Simulation summary

Crystal & Case & Method & Remark & Result \\
\hline
anatase-type TiO₂ with Ti-site co-doping by 2 Sc and 1 Mo per 8 formula units & energetically most favorable arrangement found, stress-free monoclinic cell (Cm) & r2SCAN+rVV10 & not checked against measurements & effective coordination number of Sc 5.9; greatest distance of any Sc atom from its ideal site 0.08 Å; average bond length at the Mo sites 1.896 Å; smallest nearest-neighbor distance around Mo 1.850 Å; effective coordination number of Mo 5.8; greatest distance of any Mo atom from its ideal site 0.03 Å \\
wurtzite AlN with Sc on 33.3% of the cation sites, with the dopants confined to every second basal plane & stress-free, Al32Sc16N48 cell & r2SCAN+rVV10 & - & effective coordination number of Sc 3.9; d_mean(Sc), bond length 2.044 Å; effective coordination number of Al 4.0; d_mean(Al), bond length 1.919 Å; effective coordination number of N 3.8; d_mean(N), bond length 1.950 Å \\
antipolar Pbca phase of Hf₀.₅Zr₀.₅O₂ with Sc substituted on 6.25% of the cation sites and 1.56% of the O sites vacant for charge compensation & in-plane lattice fixed to the polar phase's (001) plane at +3% biaxial strain, most stable orientation of this phase, one Hf₁₅Zr₁₅Sc₂O₆₃ special quasirandom structure & r2SCAN+rVV10 & - & effective coordination number of Sc 6.2; d_mean(Sc), bond length 2.167 Å; effective coordination number of Hf 6.7; d_mean(Hf), bond length 2.151 Å; effective coordination number of Zr 6.6; d_mean(Zr), bond length 2.163 Å \\
anatase-type TiO₂ with Ti-site co-doping by 4 Sc and 4 Sb per 8 formula units & lowest in energy of the arrangements tried, relaxed to σij = 0, I-4m2 space group & r2SCAN+rVV10 & not checked against measurements & effective coordination number of Sc 5.8; greatest distance of any Sc atom from its ideal site 0.00 Å; greatest distance of any O atom from its ideal site 0.20 Å \\
scandium-doped ZrO₂, monoclinic P21/c polymorph, 6.25% cation-site substitution, 1.56% of O sites vacant as compensation & in-plane lattice fixed to the polar phase's (001) plane at +3% biaxial strain, most stable orientation of this phase, one Zr₃₀Sc₂O₆₃ special quasirandom structure & r2SCAN+rVV10 & - & effective coordination number of Sc 6.1; d_mean(Sc), bond length 2.134 Å; effective coordination number of Zr 6.6; d_mean(Zr), bond length 2.143 Å; effective coordination number of O 3.4; d_mean(O), bond length 2.145 Å \\
wurtzite GaN doped with Sc (41.7% of all cation sites), with the dopants restricted to alternating c-planes & Ga₂₈Sc₂₀N₄₈ supercell, cell shape and volume relaxed to zero stress & r2SCAN+rVV10 & - & effective coordination number of Sc 4.0; d_mean(Sc), bond length 2.058 Å; effective coordination number of Ga 4.0; d_mean(Ga), bond length 1.978 Å; effective coordination number of N 3.9; d_mean(N), bond length 2.007 Å \\
planar-constrained hexagonal h-GaN with 66.7% of the cations replaced by Sc & stress-free, Sc₃₂Ga₁₆N₄₈ SQS supercell, one configuration & r2SCAN+rVV10 & - & effective coordination number of Sc 4.8; d_mean(Sc), bond length 2.147 Å; effective coordination number of Ga 4.3; d_mean(Ga), bond length 2.042 Å; effective coordination number of N 4.6; d_mean(N), bond length 2.111 Å \\
Sc-doped t-Hf₀.₅Zr₀.₅O₂ (P42/nmc) with 6.25% cation substitution, 1.56% charge-compensating and 3.12% uncompensated O vacancies per O site & stress-free, Hf₁₅Zr₁₅Sc₂O₆₁ SQS supercell, one configuration & r2SCAN+rVV10 & - & effective coordination number of Sc 6.3; d_mean(Sc), bond length 2.152 Å; effective coordination number of Hf 6.6; d_mean(Hf), bond length 2.130 Å; effective coordination number of Zr 6.3; d_mean(Zr), bond length 2.155 Å \\